Calculated properties

the reaction Cu(Me-amd)* → Cu* + Me-amd* on Al-terminated θ-CuAl2(001) precovered with 15.7 Al per nm², 1.46 nm² cell, Me-amd: N,N'-dimethylacetamidinate
functional: rev-vdW-DF2
breaking Cu-N bond distance at the TS: 2.06 angstrom
rigid-slab imaginary frequency at the first-order saddle point, given as a positive number: 62 1/cm
Bader charge on the adsorbate in the transition state (net): -1.65 e
zero-point energy correction to the forward activation energy: -0.02 eV